Formula; System; Method; Remark; Infrared intensity (per cell, field normal to the surface) [km/mol]
amorphous SiO2 with 4.1 OH per nm²; band of the O-H stretch of weakly hydrogen-bonded OH bonded to Hf and Si (one mode per cell) at the reacting site after the step O-H* + O-Hf(OH)3* → (O)2Hf(OH)2* + H2O (earlier: HfCl4 binds at O-H and loses Cl as HCl, then H2O replaces the grafted group's Cl with OH, releasing HCl (three times)), 1.5 nm² cell; rev-vdW-DF2; "not checked against measurements; one small patch, and a learned potential made the glass; the product may have lower forms"; 6.9
bare (0001)-oriented Ru; band of the antisymmetric C-H stretch of CH3 bonded to Al (2 modes per cell) at the reacting site before the step AlMe2* → AlMe* + Me* (earlier: AlMe3 monomer dissociates at its bond to Me), supercell cross-section 1.0 nm²; rev-vdW-DF2; "not checked against measurements; one Me had left the Al atom beforehand, which the equation doesn't show; other bonds also changed, which the equation doesn't show"; 0.0
hydroxyl-covered (0001) face of alpha-Al2O3 with 15.3 bridged OH groups/nm²; "band of the bend of OH bonded to three Al (the higher in wavenumber of 2 such; one mode per cell) at the reacting site after the step O-SiMe3* + Al2Me6 → O-Al2Me5* + SiMe4 (earlier: SiMe3(NMe2) binds at O-H and loses NMe2 as HNMe2), supercell cross-section 1.4 nm²"; GGA-PBEsol; "not checked against measurements; the product may have lower forms"; 23
amorphous HfO2 slab bearing 6.7 F atoms per nm² of surface; band of the Hf-F stretch of F bonded to two Hf (3 modes per cell), supercell cross-section 1.2 nm²; r2SCAN+rVV10; "not checked against measurements; one small patch, and a learned potential made the glass; less sure, as it couples to atoms that were held"; 71
amorphous InGaZnO4 with 6.9 OH per nm²; band of the Si-O stretch of O bonded to Ga and Si (one mode per cell) at the reacting site after the step O-SiH2(NEt2)* + H2O → O-SiH2(OH)* + HNEt2 (earlier: SiH2(NEt2)2 binds at O-H and loses NEt2 as HNEt2), 1.2 nm² cell; rev-vdW-DF2; "not checked against measurements; one small patch, and a learned potential made the glass; the product may have lower forms"; 4.8
bare (111)-oriented Ir; band of the umbrella of CH3 bonded to Ir (one mode per cell) at the reacting site after the step SiMe3* → SiMe2* + Me* (earlier: SiMe3(NMe2) dissociates at its bond to NMe2), supercell cross-section 1.0 nm²; r2SCAN+rVV10; "not checked against measurements; the product may have lower forms"; 0.0
GaN(0001) with a full mixed monolayer on the first-layer Ga atoms (75% OH, 25% H2O); "band of the O-H stretch of weakly hydrogen-bonded OH bonded to Ga (the higher in wavenumber of 2 such; one mode per cell), supercell cross-section 1.0 nm²"; GGA-PBEsol; "not checked against measurements; the slab has an unscreened polarization field; another conformer than in r2SCAN+rVV10"; 11
NH2/H-terminated Si(100)-(2×1) (one of each per dimer, all NH2 on the same side of the dimer row); "band of the rock of CH2 bonded to C and N (mixed with the rock of CH3 bonded to C; one mode per cell) at the reacting site after the step N-H* + Hf(NEtMe)4 → N-Hf(NEtMe)3* + HNEtMe, supercell cross-section 1.2 nm²"; r2SCAN+rVV10; "not checked against measurements; the product may have lower forms"; 0.0